Relaxed structures from a DFT study of Sb at the Σ11 (332)[1-10] symmetric tilt grain boundary in bcc Mo

They can include metastable forms and reference structures, such as a clean host or a free molecule. Learned potentials proposed many of the starting structures, and made any amorphous part.

A periodic cell (Mo151Sb), relaxed in r2SCAN with the first 24 atoms held:
152
Lattice="8.9117 5.225 0 -8.9117 5.225 0 0 0 25.9668" pbc="T T T"
Mo 0 1.098 0.653
Mo -4.456 6.323 0.653
Mo 0 6.323 0.653
Mo 4.456 6.323 0.653
Mo -6.684 4.911 0.96
Mo -2.228 4.911 0.96
Mo 2.228 4.911 0.96
Mo 6.684 4.911 0.96
Mo -4.456 3.46 1.868
Mo 0 3.46 1.868
Mo 4.456 3.46 1.868
Mo 0 8.685 1.868
Mo 0 0.848 24.099
Mo -4.456 6.073 24.099
Mo 0 6.073 24.099
Mo 4.456 6.073 24.099
Mo -2.228 2.299 25.007
Mo 2.228 2.299 25.007
Mo -2.228 7.524 25.007
Mo 2.228 7.524 25.007
Mo -4.456 3.711 25.314
Mo 0 3.711 25.314
Mo 4.456 3.711 25.314
Mo 0 8.936 25.314
Mo -2.229 2.035 2.452
Mo 2.228 2.036 2.46
Mo -2.229 7.26 2.458
Mo 2.228 7.259 2.454
Mo 0 0.592 3.147
Mo -4.456 5.816 3.145
Mo 0.002 5.816 3.147
Mo 4.456 5.815 3.149
Mo -6.685 4.409 3.78
Mo -2.225 4.409 3.781
Mo 2.226 4.41 3.782
Mo 6.688 4.411 3.783
Mo -4.455 2.976 4.492
Mo -0.001 2.979 4.492
Mo 4.458 2.982 4.485
Mo 0.001 8.203 4.491
Mo -2.226 1.563 5.139
Mo 2.226 1.557 5.131
Mo -2.219 6.784 5.131
Mo 2.233 6.787 5.14
Mo 0.011 0.134 5.827
Mo -4.453 5.344 5.801
Mo -0.007 5.359 5.826
Mo 4.458 5.353 5.812
Mo -6.689 3.929 6.481
Mo -2.217 3.931 6.482
Mo 2.225 3.941 6.476
Mo 6.695 3.941 6.478
Mo -4.452 7.74 7.078
Mo -0.005 2.503 7.161
Mo 0.014 7.728 7.16
Mo 4.462 7.711 7.166
Mo 2.229 6.318 7.835
Mo 6.69 6.32 7.835
Mo -6.672 6.31 7.851
Mo -2.232 6.309 7.85
Mo -4.451 4.818 8.446
Mo 0.009 4.882 8.491
Mo 4.462 4.872 8.504
Mo 0.003 10.107 8.489
Mo -2.219 3.445 9.196
Mo 2.172 3.5 9.182
Mo -2.161 8.726 9.182
Mo 2.231 8.67 9.195
Mo -0.007 2.048 9.845
Sb -4.451 7.252 9.79
Mo 0.016 7.273 9.842
Mo 4.46 7.281 9.84
Mo -6.735 5.805 10.548
Mo -2.163 5.806 10.547
Mo 2.236 5.843 10.537
Mo 6.691 5.842 10.536
Mo -4.448 4.434 11.124
Mo 0.003 4.411 11.132
Mo 4.462 4.46 11.148
Mo 0.011 9.634 11.133
Mo -2.222 2.972 12.002
Mo 2.212 2.972 12.017
Mo -2.202 8.199 12.012
Mo 2.23 8.192 12.001
Mo 4.462 6.795 12.344
Mo -0.009 1.546 12.354
Mo -4.449 6.767 12.431
Mo 0.02 6.772 12.355
Mo -4.461 4.121 13.645
Mo 0.009 4.112 13.642
Mo 4.454 4.11 13.645
Mo -0.013 9.338 13.643
Mo -6.679 5.524 13.931
Mo -2.235 5.521 13.932
Mo 2.234 5.521 13.936
Mo 6.676 5.521 13.935
Mo 0.002 1.736 14.876
Mo -4.459 6.953 14.919
Mo -0.01 6.962 14.876
Mo 4.453 6.965 14.876
Mo -2.23 3.176 15.438
Mo 2.229 3.175 15.447
Mo -2.233 8.399 15.447
Mo 2.225 8.402 15.439
Mo -4.457 4.615 16.148
Mo 0.001 4.621 16.141
Mo 4.454 4.624 16.143
Mo -0.005 9.846 16.142
Mo -6.691 6.029 16.784
Mo -2.227 6.029 16.784
Mo 2.223 6.034 16.776
Mo 6.683 6.032 16.775
Mo -0.001 2.241 17.486
Mo -4.458 7.468 17.5
Mo -0.001 7.465 17.486
Mo 4.455 7.464 17.486
Mo -2.229 3.663 18.132
Mo 2.225 3.664 18.133
Mo -2.23 8.889 18.134
Mo 2.225 8.888 18.132
Mo -4.457 5.092 18.815
Mo 0 5.093 18.811
Mo 4.455 5.096 18.809
Mo -0.002 10.318 18.811
Mo -6.688 6.52 19.485
Mo -2.227 6.52 19.485
Mo 2.226 6.521 19.481
Mo 6.682 6.522 19.482
Mo -4.458 2.723 20.154
Mo -0.002 2.723 20.154
Mo 4.454 2.723 20.154
Mo -0.001 7.948 20.154
Mo -6.686 4.153 20.83
Mo -2.228 4.153 20.831
Mo 2.228 4.154 20.83
Mo 6.683 4.153 20.831
Mo -0.003 0.353 21.479
Mo -4.458 5.577 21.48
Mo -0.001 5.578 21.48
Mo 4.453 5.577 21.478
Mo -2.228 1.785 22.186
Mo 2.228 1.785 22.187
Mo -2.228 7.01 22.187
Mo 2.228 7.01 22.186
Mo -4.458 3.195 22.82
Mo -0.001 3.195 22.82
Mo 4.455 3.194 22.82
Mo -0.001 8.421 22.82
Mo -6.684 4.641 23.517
Mo -2.229 4.641 23.517
Mo 2.228 4.641 23.516
Mo 6.683 4.641 23.517

A slab (Mo151Sb), relaxed in r2SCAN with the first 24 atoms held:
152
Lattice="8.9117 5.225 0 -8.9117 5.225 0 0 0 37.54" pbc="T T F"
Mo -0.002 0.821 16.909
Mo -4.458 6.046 16.909
Mo -0.002 6.046 16.909
Mo 4.454 6.046 16.909
Mo -2.23 2.281 17.808
Mo 2.226 2.281 17.808
Mo -2.23 7.506 17.808
Mo 2.226 7.506 17.808
Mo -4.458 3.699 18.123
Mo -0.002 3.699 18.123
Mo 4.454 3.699 18.123
Mo -0.002 8.924 18.123
Mo -0.002 1.111 19.419
Mo -4.458 6.336 19.419
Mo -0.002 6.336 19.419
Mo 4.454 6.336 19.419
Mo -6.686 4.928 19.713
Mo -2.23 4.928 19.713
Mo 2.226 4.928 19.713
Mo 6.682 4.928 19.713
Mo -4.458 3.476 20.641
Mo -0.002 3.476 20.641
Mo 4.454 3.476 20.641
Mo -0.002 8.701 20.641
Mo -4.458 4.2 6.487
Mo -0.002 4.199 6.487
Mo 4.454 4.2 6.487
Mo -0.003 9.425 6.487
Mo -6.687 5.541 7.046
Mo -2.231 5.541 7.046
Mo 2.225 5.541 7.046
Mo 6.681 5.541 7.046
Mo -0.002 1.808 7.62
Mo -4.458 7.033 7.62
Mo -0.002 7.033 7.62
Mo 4.454 7.033 7.62
Mo -2.228 3.155 8.18
Mo 2.228 3.155 8.18
Mo -2.228 8.38 8.18
Mo 2.228 8.38 8.18
Mo -4.457 4.622 8.91
Mo -0.001 4.622 8.91
Mo 4.455 4.622 8.91
Mo -0.001 9.847 8.91
Mo -6.685 6.011 9.569
Mo -2.229 6.011 9.569
Mo 2.227 6.011 9.57
Mo 6.682 6.011 9.57
Mo 0 2.244 10.252
Mo -4.456 7.469 10.252
Mo 0 7.469 10.252
Mo 4.456 7.469 10.252
Mo -2.231 3.654 10.927
Mo 2.225 3.654 10.927
Mo -2.231 8.88 10.927
Mo 2.225 8.879 10.927
Mo -4.457 5.084 11.63
Mo -0.001 5.084 11.63
Mo 4.455 5.084 11.63
Mo -0.001 10.309 11.63
Mo -6.686 6.516 12.287
Mo -2.231 6.516 12.287
Mo 2.225 6.516 12.287
Mo 6.681 6.516 12.287
Mo -4.459 2.72 12.956
Mo -0.003 2.72 12.956
Mo 4.453 2.72 12.956
Mo -0.003 7.945 12.956
Mo -6.686 4.139 13.64
Mo -2.23 4.139 13.64
Mo 2.226 4.139 13.64
Mo 6.682 4.139 13.64
Mo -0.003 0.336 14.276
Mo -4.459 5.561 14.276
Mo -0.003 5.561 14.276
Mo 4.453 5.561 14.276
Mo -2.23 1.766 14.979
Mo 2.225 1.766 14.979
Mo -2.23 6.991 14.979
Mo 2.226 6.991 14.979
Mo -4.459 3.174 15.62
Mo -0.003 3.174 15.62
Mo 4.453 3.174 15.62
Mo -0.003 8.399 15.62
Mo -6.687 4.621 16.31
Mo -2.231 4.622 16.31
Mo 2.225 4.622 16.311
Mo 6.681 4.622 16.311
Mo -2.231 2.045 21.228
Mo 2.223 2.044 21.225
Mo -2.229 7.269 21.223
Mo 2.225 7.271 21.228
Mo -0.002 0.599 21.923
Mo -4.46 5.822 21.921
Mo -0.004 5.824 21.923
Mo 4.452 5.825 21.919
Mo -6.686 4.416 22.56
Mo -2.23 4.416 22.561
Mo 2.224 4.415 22.559
Mo 6.683 4.415 22.561
Mo -4.458 2.984 23.266
Mo -0.003 2.985 23.262
Mo 4.453 2.986 23.254
Mo -0.004 8.211 23.262
Mo -2.232 1.562 23.896
Mo 2.232 1.566 23.902
Mo -2.235 6.791 23.902
Mo 2.227 6.787 23.897
Mo 0.002 0.146 24.585
Mo -4.459 5.368 24.59
Mo -0.005 5.371 24.586
Mo 4.453 5.363 24.579
Mo -6.686 3.937 25.249
Mo -2.229 3.939 25.25
Mo 2.226 3.936 25.256
Mo 6.68 3.937 25.257
Mo -0.005 2.507 25.904
Mo -4.456 7.736 25.922
Mo 0.001 7.733 25.904
Mo 4.456 7.728 25.918
Mo -6.677 6.3 26.629
Mo -2.237 6.301 26.629
Mo 2.229 6.303 26.61
Mo 6.681 6.303 26.607
Mo -4.456 4.882 27.277
Mo -0.011 4.897 27.294
Mo 4.455 4.867 27.312
Mo 0.011 10.12 27.294
Mo -2.229 3.437 27.964
Mo 2.207 3.441 27.964
Mo -2.207 8.667 27.964
Mo 2.227 8.662 27.963
Mo -0.01 2.043 28.613
Mo 4.457 7.233 28.624
Mo -4.456 7.262 28.586
Mo 0.007 7.268 28.614
Mo 2.23 5.804 29.348
Mo 6.68 5.803 29.346
Mo -6.633 5.834 29.385
Mo -2.279 5.833 29.385
Mo -4.458 4.409 29.894
Mo 4.456 4.42 29.941
Mo -0.019 4.487 29.913
Mo 0.016 9.712 29.914
Mo -2.218 2.963 30.486
Mo 2.12 3.002 30.471
Mo -2.124 8.227 30.472
Mo 2.215 8.188 30.483
Mo 4.454 6.832 31.043
Mo -0.04 1.645 31.052
Mo 0.03 6.873 31.053
Sb -4.459 6.856 31.422

A slab (Mo152Sb), relaxed in r2SCAN with the first 24 atoms held:
153
Lattice="8.9117 5.225 0 -8.9117 5.225 0 0 0 37.54" pbc="T T F"
Mo -0.002 0.821 16.909
Mo -4.458 6.046 16.909
Mo -0.002 6.046 16.909
Mo 4.454 6.046 16.909
Mo -2.23 2.281 17.808
Mo 2.226 2.281 17.808
Mo -2.23 7.506 17.808
Mo 2.226 7.506 17.808
Mo -4.458 3.699 18.123
Mo -0.002 3.699 18.123
Mo 4.454 3.699 18.123
Mo -0.002 8.924 18.123
Mo -0.002 1.111 19.419
Mo -4.458 6.336 19.419
Mo -0.002 6.336 19.419
Mo 4.454 6.336 19.419
Mo -6.686 4.928 19.713
Mo -2.23 4.928 19.713
Mo 2.226 4.928 19.713
Mo 6.682 4.928 19.713
Mo -4.458 3.476 20.641
Mo -0.002 3.476 20.641
Mo 4.454 3.476 20.641
Mo -0.002 8.701 20.641
Mo -4.458 4.2 6.487
Mo -0.002 4.2 6.487
Mo 4.454 4.2 6.487
Mo -0.002 9.425 6.487
Mo -6.686 5.541 7.046
Mo -2.231 5.542 7.046
Mo 2.225 5.541 7.046
Mo 6.681 5.541 7.046
Mo -0.002 1.808 7.62
Mo -4.458 7.033 7.62
Mo -0.002 7.033 7.62
Mo 4.454 7.033 7.62
Mo -2.228 3.156 8.18
Mo 2.228 3.156 8.18
Mo -2.228 8.38 8.18
Mo 2.228 8.38 8.18
Mo -4.457 4.622 8.91
Mo -0.001 4.622 8.91
Mo 4.455 4.622 8.91
Mo -0.001 9.847 8.91
Mo -6.685 6.011 9.569
Mo -2.229 6.011 9.569
Mo 2.227 6.011 9.569
Mo 6.683 6.011 9.569
Mo 0 2.245 10.252
Mo -4.456 7.47 10.252
Mo 0 7.47 10.252
Mo 4.456 7.47 10.252
Mo -2.231 3.655 10.927
Mo 2.225 3.655 10.927
Mo -2.231 8.88 10.927
Mo 2.225 8.88 10.927
Mo -4.457 5.085 11.63
Mo -0.001 5.085 11.63
Mo 4.455 5.085 11.63
Mo -0.001 10.309 11.63
Mo -6.686 6.516 12.287
Mo -2.23 6.516 12.287
Mo 2.225 6.516 12.287
Mo 6.681 6.516 12.287
Mo -4.459 2.72 12.956
Mo -0.003 2.72 12.956
Mo 4.453 2.72 12.956
Mo -0.003 7.945 12.956
Mo -6.686 4.139 13.64
Mo -2.23 4.139 13.64
Mo 2.226 4.139 13.64
Mo 6.682 4.139 13.64
Mo -0.003 0.336 14.276
Mo -4.459 5.561 14.276
Mo -0.003 5.561 14.276
Mo 4.453 5.561 14.276
Mo -2.23 1.766 14.979
Mo 2.226 1.766 14.979
Mo -2.23 6.991 14.979
Mo 2.226 6.991 14.979
Mo -4.459 3.174 15.62
Mo -0.003 3.174 15.619
Mo 4.453 3.174 15.62
Mo -0.003 8.399 15.62
Mo -6.687 4.622 16.31
Mo -2.231 4.621 16.31
Mo 2.225 4.621 16.31
Mo 6.681 4.622 16.31
Mo -2.231 2.045 21.228
Mo 2.225 2.045 21.228
Mo -2.232 7.27 21.227
Mo 2.225 7.271 21.227
Mo -0.003 0.599 21.92
Mo -4.46 5.823 21.921
Mo -0.003 5.823 21.917
Mo 4.454 5.823 21.921
Mo -6.687 4.416 22.561
Mo -2.231 4.416 22.56
Mo 2.225 4.416 22.559
Mo 6.682 4.417 22.56
Mo -4.462 2.986 23.264
Mo -0.003 2.985 23.266
Mo 4.455 2.986 23.263
Mo -0.004 8.209 23.262
Mo -2.229 1.563 23.899
Mo 2.225 1.563 23.899
Mo -2.228 6.79 23.897
Mo 2.224 6.789 23.897
Mo -0.003 0.143 24.586
Mo -4.462 5.369 24.583
Mo -0.003 5.369 24.584
Mo 4.456 5.369 24.583
Mo -6.687 3.941 25.256
Mo -2.24 3.934 25.252
Mo 2.235 3.934 25.252
Mo 6.682 3.941 25.255
Mo -0.001 2.505 25.911
Mo -4.457 7.733 25.911
Mo -0.001 7.742 25.92
Mo 4.456 7.731 25.91
Mo -6.686 6.305 26.622
Mo -2.24 6.306 26.609
Mo 2.235 6.305 26.609
Mo 6.681 6.304 26.622
Mo 0 4.899 27.232
Mo -4.464 4.889 27.291
Mo 4.463 4.89 27.291
Mo 0 10.118 27.297
Mo -2.23 3.435 27.972
Mo 2.228 3.435 27.971
Mo -2.231 8.659 27.975
Mo 2.228 8.659 27.974
Mo 0 2.035 28.619
Mo -4.471 7.271 28.64
Mo -0.001 7.261 28.615
Mo 4.47 7.27 28.641
Mo -2.237 5.822 29.3
Mo 2.236 5.822 29.3
Mo -6.689 5.816 29.384
Mo 6.689 5.817 29.384
Mo -0.001 4.474 29.846
Mo -4.44 4.455 29.923
Mo 4.437 4.456 29.924
Mo -0.001 9.636 29.925
Mo -2.209 8.158 30.496
Mo 2.205 8.158 30.495
Mo -2.231 2.98 30.564
Mo 2.228 2.982 30.565
Mo -0.003 1.602 31.05
Mo -0.003 6.721 31.102
Mo -4.452 6.837 31.062
Mo 4.446 6.835 31.064
Sb 0.007 4.024 32.521

A slab (Mo151Sb), relaxed in r2SCAN with the first 24 atoms held:
152
Lattice="8.9117 5.225 0 -8.9117 5.225 0 0 0 37.54" pbc="T T F"
Mo -0.002 0.821 16.909
Mo -4.458 6.046 16.909
Mo -0.002 6.046 16.909
Mo 4.454 6.046 16.909
Mo -2.23 2.281 17.808
Mo 2.226 2.281 17.808
Mo -2.23 7.506 17.808
Mo 2.226 7.506 17.808
Mo -4.458 3.699 18.123
Mo -0.002 3.699 18.123
Mo 4.454 3.699 18.123
Mo -0.002 8.924 18.123
Mo -0.002 1.111 19.419
Mo -4.458 6.336 19.419
Mo -0.002 6.336 19.419
Mo 4.454 6.336 19.419
Mo -6.686 4.928 19.713
Mo -2.23 4.928 19.713
Mo 2.226 4.928 19.713
Mo 6.682 4.928 19.713
Mo -4.458 3.476 20.641
Mo -0.002 3.476 20.641
Mo 4.454 3.476 20.641
Mo -0.002 8.701 20.641
Mo -4.458 4.2 6.487
Mo -0.002 4.2 6.487
Mo 4.454 4.2 6.487
Mo -0.002 9.425 6.487
Mo -6.686 5.541 7.046
Mo -2.23 5.541 7.046
Mo 2.225 5.541 7.046
Mo 6.681 5.541 7.046
Mo -0.002 1.808 7.62
Mo -4.458 7.033 7.62
Mo -0.002 7.033 7.62
Mo 4.454 7.033 7.62
Mo -2.228 3.155 8.18
Mo 2.228 3.155 8.18
Mo -2.228 8.38 8.18
Mo 2.228 8.38 8.18
Mo -4.457 4.622 8.91
Mo -0.001 4.622 8.91
Mo 4.455 4.622 8.91
Mo -0.001 9.847 8.91
Mo -6.685 6.011 9.569
Mo -2.229 6.011 9.569
Mo 2.227 6.011 9.569
Mo 6.683 6.011 9.569
Mo 0 2.244 10.252
Mo -4.456 7.469 10.252
Mo 0 7.469 10.252
Mo 4.456 7.469 10.252
Mo -2.23 3.655 10.927
Mo 2.225 3.654 10.927
Mo -2.23 8.879 10.927
Mo 2.225 8.879 10.927
Mo -4.457 5.085 11.63
Mo -0.001 5.085 11.63
Mo 4.455 5.084 11.63
Mo -0.001 10.309 11.63
Mo -6.686 6.516 12.287
Mo -2.23 6.516 12.287
Mo 2.226 6.516 12.287
Mo 6.681 6.516 12.287
Mo -4.458 2.72 12.956
Mo -0.003 2.72 12.956
Mo 4.453 2.72 12.956
Mo -0.003 7.945 12.956
Mo -6.686 4.139 13.64
Mo -2.23 4.139 13.64
Mo 2.226 4.139 13.64
Mo 6.682 4.139 13.64
Mo -0.003 0.335 14.276
Mo -4.459 5.56 14.276
Mo -0.003 5.56 14.276
Mo 4.453 5.56 14.276
Mo -2.23 1.766 14.979
Mo 2.225 1.766 14.979
Mo -2.23 6.991 14.979
Mo 2.226 6.99 14.979
Mo -4.459 3.173 15.62
Mo -0.003 3.173 15.62
Mo 4.453 3.173 15.619
Mo -0.003 8.398 15.619
Mo -6.687 4.621 16.311
Mo -2.231 4.622 16.311
Mo 2.225 4.621 16.311
Mo 6.681 4.621 16.312
Mo -2.231 2.047 21.223
Mo 2.225 2.047 21.23
Mo -2.231 7.269 21.229
Mo 2.225 7.271 21.232
Mo -0.004 0.599 21.921
Mo -4.459 5.823 21.921
Mo -0.003 5.823 21.921
Mo 4.453 5.824 21.921
Mo -6.686 4.415 22.56
Mo -2.23 4.414 22.563
Mo 2.225 4.414 22.561
Mo 6.682 4.417 22.552
Mo -4.457 2.983 23.265
Mo -0.006 2.984 23.265
Mo 4.46 2.988 23.272
Mo -0.011 8.213 23.272
Mo -2.23 1.558 23.902
Mo 2.224 1.564 23.9
Mo -2.23 6.789 23.901
Mo 2.229 6.79 23.901
Mo -0.002 0.141 24.585
Mo -4.461 5.367 24.582
Mo -0.002 5.367 24.584
Mo 4.454 5.366 24.587
Mo -6.684 3.938 25.251
Mo -2.231 3.941 25.261
Mo 2.221 3.939 25.251
Mo 6.681 3.935 25.276
Mo -0.009 2.506 25.915
Mo -4.461 7.726 25.906
Mo 0.002 7.728 25.905
Mo 4.463 7.732 25.916
Mo -6.682 6.301 26.613
Mo -2.232 6.302 26.605
Mo 2.221 6.302 26.612
Mo 6.682 6.297 26.623
Mo -4.454 4.887 27.293
Mo -0.005 4.889 27.293
Mo 4.447 4.886 27.287
Mo 0.006 10.11 27.288
Mo -2.23 8.661 27.936
Mo -2.229 3.436 27.98
Mo 2.215 3.433 27.962
Mo 2.238 8.657 27.963
Mo -0.012 2.03 28.624
Mo -4.436 7.273 28.619
Mo -0.026 7.272 28.619
Mo 4.465 7.254 28.623
Mo -6.671 5.814 29.348
Mo 2.213 5.815 29.349
Mo -2.23 5.797 29.384
Mo 6.683 5.774 29.357
Mo 4.402 4.434 29.902
Mo -4.464 4.46 29.933
Mo 0.003 4.46 29.933
Mo 0.051 9.662 29.907
Mo -2.233 2.968 30.51
Mo 2.202 2.956 30.495
Mo 2.251 8.178 30.494
Mo -0.011 1.631 31.045
Mo -4.547 6.836 31.04
Mo 0.084 6.833 31.041
Mo 4.465 6.859 31.046
Sb -2.229 8.399 30.977
